According to DFT-PBEsol, monoclinic ordered Rb$_{0.25}$Na$_{0.75}$LiO [Pm] (remark: doubtful: the cell and its end members may not have kept one structure) has an alloy formation enthalpy from the Pnma parent compounds RbLiO and NaLiO of 40.41 meV/atom.